Simulation summary

r2SCAN ΔSCF on r2SCAN+rVV10 geometries predicts that a surface Ru atom (bonded to 9 Ru, and to O of the adsorbate; 0.1 Å above the adsorbate-free surface's top heavy atom) beside intact adsorbed SiMe3(OEt) on bare (0001)-oriented ruthenium surface (coverage 0.99 per nm²) (remark: its lab check passed, but had no case like this; at best metastable, as a reacted form is lower) has a core-level Ru 3d5/2 binding energy (from the Fermi level, calibrated to one measured line) of 279.75 eV, a core-level Ru 3d5/2 binding-energy shift (relative to the substrate's own line) of -0.25 eV, an initial-state part of the Ru 3d5/2 shift (relative to the substrate's own line) of -0.17 eV and a final-state (screening) part of the Ru 3d5/2 shift (relative to the substrate's own line) of -0.08 eV. transition-state theory on rev-vdW-DF2//r2SCAN+rVV10 predicts that the reaction MoCl5 → MoCl4* + Cl* at a full inhibitor layer of (dimethylamino)dimethyl(octyl)silane (bound by SiMe2(nOct)(NMe2) → SiC11H26N* + CH3*; 1.3 per nm²), less one molecule per cell, on W (110), bare (1.48 nm² cell, gas at 10 Pa) (remark: not checked against measurements; from a constrained structure, not a true saddle; other bonds change too; the inhibitors move aside, over an unknown barrier; the product can fall back, so it assumes a further step that takes 1 s; with estimated vibrations) has a log10 of the net rate per site in s⁻¹, ignoring competing reactions (250 °C) of 2.3, a log10 of the net rate per site in s⁻¹, ignoring competing reactions (400 °C) of 2.0 and a log10 of the net rate per site in s⁻¹, ignoring competing reactions (550 °C) of 1.8. r2SCAN ΔSCF on r2SCAN+rVV10 geometries predicts that a surface Al atom (bonded to 6 Ru and 3 Al, and to F of the adsorbate; level with the adsorbate-free surface's top heavy atom) beside reacted CF2 (split into CF (on Ru) and F (on Al)) on bare RuAl(110) (coverage 1.00 per nm²) (remark: its lab check passed, but had no case like this; its calibration, in a metal, may not carry over; other products may be lower) has a core-level Al 2p3/2 binding energy (from the Fermi level, calibrated to one measured line) of 72.74 eV. rev-vdW-DF2 gives SiHN(C(CH3)(NCH3))(CH3) adsorbed on Co/Si-terminated CoSi(100) a net Bader charge on the adsorbate of -0.11 e, a work function change on adsorption (one adsorbate per 1.17 nm²) of -1.31 eV and a highest harmonic wavenumber of the adsorbate of 3085 cm-1. ωB97M-V/SMD//B3LYP-D4 with no outer waters predicts that the aqueous conversion of [Sn(HO2)(OH)4(H2O)]⁻ (octahedral, singlet, ligand bound by 1 O, protonated at O) to [Sn(H2O2)(OH)5]⁻ (octahedral, singlet, ligand bound by 1 OH, protonated at O and coordinated O) (balanced by liquid water; ligand, in any protonation state: peroxide) (remark: not checked against measurements) has a standard Gibbs energy change at 25 °C of 8.7 kJ/mol. r2SCAN+rVV10 predicts that Hf0.5Zr0.5O2 (polar orthorhombic, No. 29) doped with Y and W on 12.5% and 6.25% of the cation sites respectively (stress-free, one quasi-random Hf13Zr13Y4W2O64 cell) has a mean Bader charge of Y of 2.25 e, a mean Bader charge of Hf of 2.73 e, a mean Bader charge of Zr of 2.68 e, a mean Bader charge of W of 3.12 e and a mean Bader charge of O of -1.34 e. harmonic transition-state theory on r2SCAN+rVV10//rev-vdW-DF2 predicts that the dissociation of adsorbed SiN into adsorbed N and Si on Si-terminated tetragonal WSi2(112) (remark: the same calculation in rev-vdW-DF2 missed its lab check on barriers; the saddle has no imaginary mode on a rigid slab) has a log10 of the backward rate constant in s⁻¹ (300 °C, per site at unit coverages) of 8.0. DFT-r2SCAN gives a C dangling bond (backed by three Si, a C adatom over a second-layer C) with added F near the interface of SiO2 on the polar faces of 4H-SiC (0.4 Å into the amorphous SiO2 from interface 1, the Si face, (0001), of 4H-SiC against SiO2) (remark: one site in one model; the site was built around H, so may be tight; a lower structure may be missing; not checked against measurements) a passivation reaction energy (negative if exothermic) exchanging atoms with F2 molecules (Fermi level at mid-gap of 4H-SiC) of -3.21 eV and a passivation reaction energy (negative if exothermic) from HF, releasing 1/2 H2 (Fermi level at mid-gap of 4H-SiC) of -0.39 eV. DFT (LDA) gives ZrO2:Sm (18.8 cat%) in the monoclinic P21/c phase with compensating V_O on 4.69% of sites (stress-free, one quasi-random Zr26Sm6O61 cell) (remark: not checked against measurements) a mean optical permittivity of 5.08. DFT-HSE06 gives Y on Hf's site near the interface of monoclinic HfO2(001) on amorphous SiO2 (0.9 Å into the monoclinic HfO2 from interface 2, at a site bonded to 7 O, Fermi level at the VBM of monoclinic HfO2, against hcp Y and hcp Hf) (remark: one site in one model; a hybrid's energy for a metal is a doubtful reference; not checked against measurements) a formation energy (charge +1) of 0.87 eV, a formation energy (charge 0) of 2.41 eV and a formation energy (charge -1) of 3.86 eV. RPBE + dilute-defect thermodynamics with r2SCAN vibrations gives interstitial Zr in Al3Zr in Pm-3m (in an open site, not as a dumbbell, lowest such form found) (remark: not checked against measurements) a log10 of the equilibrium concentration per lattice site at 400 °C (stoichiometric crystal) of -22.3, a log10 of the equilibrium concentration per lattice site at 400 °C (0.2 at.% excess Al) of -24.4 and a log10 of the equilibrium concentration per lattice site at 400 °C (0.2 at.% excess Zr) of -20.3. TASK on r2SCAN geometries predicts that B-doped Si3Ge (P-4m2, 0.694% of Si sites substituted, 2.5×10²⁰ cm⁻³) (ordered alloy, periodic array of neutral dopants, site beside 4 Si, at the undoped r2SCAN lattice, site symmetry -42m, no spin-orbit coupling) (remark: not checked against measurements; another form is close in energy, and other methods may prefer it) has a number of free holes per dopant of 1. LAK on r2SCAN geometries gives a Zn atom (bonded to 4 O; 3.27 Å from the defect) at an O vacancy holding two H (charge +2; as one H on metal and a hydroxyl; the missing O was bonded to 1 In and 2 Ga; nearest metals Ga at 2.0 Å, In at 2.0 Å, Ga at 2.5 Å, Zn at 3.5 Å and Ga at 3.5 Å) in In-Ga-Zn oxide (amorphous, 2:3:1 metal atomic ratio) (remark: such values missed their lab check; a learned potential made the glass) a quadrupole coupling C_Q of ⁶⁷Zn of 15.2 MHz. CCSD(T)//ωB97X-D3(BJ) predicts that the gas-phase dissociative ionization e⁻ + GaCl2(AsH3) → GaCl(AsH3) + Cl⁺ + 2 e⁻ (remark: not checked against measurements) has a thermochemical threshold energy at 0 K of 15.10 eV. PBEsol ΔSCF on r2SCAN+rVV10 geometries gives an N atom (in C9H24HfN3; bonded to 2 C and Hf; one of 3 alike) of the adsorbed product of the step O-H* + Hf(NEtMe)4 → O-Hf(NEtMe)3* + HNEtMe on (2×1)-reconstructed Si(100) surface with one Si–OH and one Si–H per dimer, all Si–OH on the same side of the row (coverage 0.85 per nm²) (remark: its lab check passed, but had no case like this; the product may have lower forms) a core-level N 1s binding energy (from the vacuum level of the adsorbate-free surface, calibrated to one measured line) of 402.59 eV. r2SCAN+rVV10 predicts that a vacancy of W beside O on Se's site in free-standing monolayer 2H-WSe2 (remark: not checked against measurements) has a formation energy when neutral (from O2 gas, bcc W and solid Se) of 3.31 eV. r2SCAN-D4//ωB97X-D3(BJ) predicts that the gas-phase dissociative ionization e⁻ + FeH(CO)4 → Fe(CO)4 + H⁺ + 2 e⁻ (remark: not checked against measurements; a ground state's spin is unsure) has a thermochemical threshold energy at 0 K of 16.20 eV. r2SCAN on r2SCAN+rVV10 geometries predicts that a substrate-free HfO2 film 6 cation layers thick, cut parallel to the (010) plane of the monoclinic P21/c crystal (with 1 HCl taken up on each face per 26 Å² cell) (remark: not checked against measurements; sensitive to the arrangement of H) has a magnitude of the difference between its faces' vacuum levels of 0.00 eV. dielectric-dependent range-separated hybrid r2SCAN predicts that C_Se defect in a free-standing 2H-MoSe2 monolayer (remark: such values missed their lab check) has a transition level above valence band (0/-1) of 1.58 eV, a transition level below conduction band (0/-1) of 0.86 eV and a transition level relative to the vacuum level (0/-1) of -4.41 eV. r2SCAN+rVV10 predicts that the ligand transfer O* + CCl4 → O-CCl3* + Cl*, which hands Cl to a top Zr atom (originally bonded to 6 O) on uncovered monoclinic ZrO2 (-111) (1.33 nm² cell) has a zero-point correction to the adsorption energy before reaction of 0.02 eV. DFT-r2SCAN predicts that fluorine in an interstitial position (F_i) in rutile stannic oxide (in the lowest form on its migration path) (remark: a rival form or path lies close; not checked against measurements) has a lowest principal value of the elastic dipole (positive if it expands the crystal) (charge +1, Fermi level at the valence band top) of 5.8 eV, a middle principal value of the elastic dipole (positive if it expands the crystal) (charge +1, Fermi level at the valence band top) of 5.9 eV and a highest principal value of the elastic dipole (positive if it expands the crystal) (charge +1, Fermi level at the valence band top) of 15.7 eV. DFT-r2SCAN predicts that the tin–vacancy complex (SnSi–VSi) in alpha-quartz silicon dioxide (charge 0) has a Bader charge of Si (one atom 4.5 Å from the defect's centre) of 3.23 e and a Bader charge of O (one atom 4.5 Å from the defect's centre) of -1.61 e. DFT-HSE06 gives the boron–carbon complex (BSi–CN) in β-silicon nitride (charge +1, spin 1/2, on the N site with 3 Si at a mean 1.73 Å, about C1 symmetry, nucleus: Si with 4 N at 1.70 to 1.91 Å, 2.71 Å from the atom with the most spin) a net spin on the atom (in its Voronoi cell) of 0.010 electrons, a net s spin on the atom (in its PAW sphere) of 0.002 electrons and a net p spin on the atom (in its PAW sphere) of 0.005 electrons. PBE0-D3(BJ)//ωB97X-D3(BJ) gives the gas-phase silylation Cu(Me-amd) + Si2H6 → Cu(SiH3) + SiH3N(C(CH3)(NCH3))(CH3) (Me-amd: N,N'-dimethylacetamidinate) (remark: not checked against measurements) a reaction enthalpy at 298 K of -61.6 kJ/mol.